compound & space group & system & theory & remark & result & measured \\
\hline
4H-germanium & #194 & - & GFN1-xTB (tight binding) & - & transverse speed of sound in a polycrystal 2.539 km/s; elastic Debye temperature 291.4 K & Ge (Fd-3m): transverse speed of sound 3.18 km/s (298 K, quasi-isotropic); Ge (phase not stated): Debye temperature 374 K (low temperature limit) \\
gamma-magnesium orthogermanate & - & under biaxial strain of +1% in the (110) plane & LDA & - & calculated band gap 3.0 eV & Mg2GeO4 (spinel, Fd-3m): optical gap 5.1 eV (film, spectroscopic ellipsometry) \\
HfSnO4 & Cmmm & -1.5% uniaxial strain along [010] & GW (G0W0@PBEsol) & - & calculated band gap 3.8 eV & - \\
Ga3PAs2 & #156 & external pressure of 2 GPa & GFN1-xTB (tight binding) & - & volume 23 Å³/atom & - \\
Sn2Pt2S7Se & #8 & uniaxially strained by -1.5% along [100] & PBE+D3(BJ) & - & volume 21 Å³/atom & - \\
Mg6AuSb & #38 & - & r2SCAN+SOC & - & calculated band gap 0.0 eV & - \\
In4Al2As3Sb3 & #156 & - & PET-OMat-S (machine-learned potential) & - & lowest optical phonon at the zone centre (negative if imaginary) 24.90 cm⁻¹ & - \\
LaYAl2O6 & #121 & - & PBEsol & without LO-TO splitting & top optical phonon 757 cm-1 & - \\
CdZnSeTe & #160 & under biaxial strain of -0.8% in the (0001) plane & Stillinger-Weber (force field) & - & lowest optical phonon at the zone centre (negative if imaginary) 69.07 cm⁻¹ & - \\
hexagonal La2O3 & P-3m1 & -3% biaxial strain in the (0001) plane & LDA & - & calculated smallest direct gap 3.787 eV & La2O3 (C-form, Ia-3): optical gap 5.6 eV (film, onset of strong absorption, UV absorption edge) \\
wurtzite cadmium(II) selenide & - & - & r2SCAN & - & hole mass (harmonic mean over directions) 0.279 m_e & hole mass 0.6 m_e \\
NaYPd10 & P6/mmm & - & PBEsol & - & lattice constant a 5.212 Å; lattice constant c 8.784 Å; density 9.451 g/cm³; mean distance to the nearest neighbour 2.692 Å; shortest distance from Na to its first shell of neighbours 3.009 Å; longest distance from Na to its first shell of neighbours 3.009 Å & - \\